DFT results

Cs4Fe3F10 (space group Cmce) | r2SCAN+U shifted to the HSE06 gap | energy at which direct absorption first reaches 1 per micrometre 3.78 eV | computed excess of the optical onset over the energy gap 0.00 eV | energy at which direct absorption first reaches 10 per micrometre 8.03 eV | α at 589 nm (direct transitions only) 0.00 per μm | η_max of an ideal 0.5 μm thick solar cell (direct transitions only) 0.2 %
TlMgPuBr6 (space group P-31c) | r2SCAN+rVV10 | valence-band separation Ev1 − Ev2 within the VBM spin channel 0.00 eV | depth of the opposite-spin valence-band top below the VBM 0.96 eV
Tl2Ca3Cl8 (space group C2/m) | r2SCAN+rVV10 | Tl 6s orbital occupancy per atom 2.0 | thallium 6s band centre (filled states only, valence band top at zero) -2.61 eV | Tl 6p orbital occupancy per atom 0.7 | Cl 3p orbital occupancy per atom 5.7 | chlorine 3p band centre (filled states only, valence band top at zero) -1.66 eV
Ca3Mg7Cu2 (space group R-3m) | r2SCAN | ρ × λ (worst axis) 17.2 ×10⁻¹⁶ Ω m²